Calculations on CaNpTiO6 (P-31c) with DFT (r2SCAN) yield an electron density-of-states effective mass of 19 m_0, a conduction band effective density of states Nc at room temperature of 2.1e+21 per cm³, a spacing of the two lowest conduction bands in the spin channel of the CBM of 0.00 eV, an exchange splitting between the conduction band minima of the two spin channels of 0.10 eV, a mdh* of 29 m_0 and an effective density of states in the valence band at room temperature of 3.9e+21 per cm³.
Calculations on the 119Sn Mössbauer spectrum of Sr3Pd2Sn9 (Immm) with DFT (r2SCAN) yield an average isomer shift relative to CaSnO3 or SnO2 of 2.34 mm/s.